PBEsol on r²SCAN geometries gives interstitial K in amorphous Ru₅₀Ta₅₀ (inserted into the largest voids, then relaxed, average over sites) (remark: not checked against measurements; a learned potential made the glass) a formation energy in the K-rich limit (bulk K reference) of 5.34 eV and an E_sol(TS) of the lowest-barrier hop, ref. bulk K of 6.61 eV.